DFT results

compound & space group & system & method & no-phonon line energy for hole trapping by the defect in charge state 0 [eV] & relaxation energy E_rel (hole capture, initial charge 0) [eV] & average phonon energy ⟨ħω⟩ for hole trapping at a defect of charge 0 [meV] & lower-bound Huang-Rhys factor for capture of a hole by the defect with charge 0 & classical barrier ΔEb for non-radiative hole capture in the 0 charge state [eV] & PL peak position for radiative hole capture by the 0 charge state [eV] \\
\hline
ordered K1.5Na0.5ThO3 & No. 15 & vanadium at the Th position, 4e site (0, 0.25, 0.25) & r²SCAN with HSE06 band edges & 2.67 & 1.07 & 55 & 19.5 & 0.60 & 1.60 \\